Simulation summary

| Crystal | Case | Functional | Remark | Initial-state oxygen 1s core-electron binding energy minus its mean value in the film without defects [eV] | ΔE<sub>B</sub>(O 1s, initial state) with respect to the same site in the defect-free cell [eV] |
|---|---|---|---|---|---|
| amorphous InGaZnO_x (In/Ga/Zn molar ratio 3/1/2) | O atom (bonded to 2 In and 1 Ga; 2.96 Å from the defect) at an O vacancy holding two H (charge +2; as one H on metal and a hydroxyl; the missing O was bonded to 4 In; nearest metals In at 2.0 Å, In at 2.2 Å, In at 2.3 Å, In at 2.5 Å and Ga at 3.5 Å) | r²SCAN | not checked against measurements; a learned potential made the glass; includes a lasting rearrangement of the glass; without the cell's charged background, about 0.2 eV higher per unit of positive charge; with the core hole its sign may differ | 0.20 | 0.12 |
| amorphous In-Ga-Zn oxide (In:Ga:Zn = 2:1:1) | O atom (bonded to 2 In and 1 Zn; 3.16 Å from the defect) at an O vacancy (charge 0; the missing O was bonded to 4 In; nearest metals In at 1.7 Å, In at 1.9 Å, In at 2.4 Å, In at 2.7 Å and In at 3.6 Å) | r²SCAN | not checked against measurements; a learned potential made the glass; with the core hole its sign may differ | -0.45 | -0.17 |
| amorphous InGaZnO_x (In/Ga/Zn molar ratio 4/2/3) | O atom (bonded to 2 In and 2 Ga; to 2 In and 1 Ga without the defect; 3.24 Å from the defect) at an O vacancy holding one H (charge -1; as H on metal; the missing O was bonded to 2 In and 1 Ga; nearest metals In at 1.9 Å, In at 2.1 Å, Ga at 2.9 Å, In at 3.1 Å and Ga at 3.2 Å) | r²SCAN | not checked against measurements; a learned potential made the glass; it may ionize in a larger cell; metals trap two of the electrons, and in HSE06 such forms are almost never as stable as charge +1; includes a lasting rearrangement of the glass; without the cell's charged background, about 0.2 eV higher per unit of positive charge; with the core hole its sign may differ | 0.34 | 0.04 |
| a-InGaZnO<sub>4</sub> | O atom (bonded to 1 In, 2 Ga and 1 Zn; 2.65 Å from the defect) at an O vacancy (charge 0; the missing O was bonded to 3 In and 1 Zn; nearest metals Zn at 1.6 Å, In at 2.0 Å, In at 2.3 Å, In at 2.5 Å and Zn at 3.0 Å) | r²SCAN | not checked against measurements; a learned potential made the glass; with the core hole its sign may differ | 0.52 | 0.07 |